Calculated properties

crystal  case  functional  remark  initial-state O 1s binding-energy shift caused by the defect (one atom 0.0 Å from the defect's centre) [eV]  initial-state Si 2p binding-energy shift caused by the defect (one atom 1.5 Å from the defect's centre) [eV]  initial-state O 1s binding-energy shift caused by the defect (one atom 2.7 Å from the defect's centre, the 3rd highest in value of 3 sorts there) [eV]  initial-state O 1s binding-energy shift caused by the defect (one atom 2.7 Å from the defect's centre, the 2nd highest in value of 3 sorts there) [eV]  initial-state O 1s binding-energy shift caused by the defect (one atom 2.7 Å from the defect's centre, the highest in value of 3 sorts there) [eV]  initial-state O 1s binding-energy shift caused by the defect (one atom 2.9 Å from the defect's centre) [eV]
SiO2 on Si(001) under 1.5% biaxial tension  O dangling bond (backed by one Si) (charge -1; 5.5 Å into the amorphous SiO2 from the interface; nearest its centre are O at 0.0 Å, Si at 1.5 Å and O at 2.7 Å) in a stack  PBEsol on HSE06 geometries  atoms' shifts narrowly missed their lab check; one small model of the interface  -3.97  -2.46  -1.51  -1.43  -1.35  -1.33